TiCuIn (Cmcm) / r2SCAN / nearest neighbours (Cu–In) 2.65 Å / nearest neighbours (Ti–Cu) 2.68 Å